Calculated properties

crystal, system, functional, remark, electron affinity from the bulk CBM at the positive polar surface [eV], "EA (bulk band edge, negative polar face) [eV]"
"slab model of the orthorhombic Pca21 HfO2 (101) surface (free-standing, 8 cation layers)", "polar axis [001], (1×2) surface cell of 73 Å² with 1 × (F⁻ adsorbed on the P+ surface, F substituted for O on the P− surface)", r2SCAN+rVV10, not checked against measurements; the k-mesh can miss a band edge, 1.52, 3.00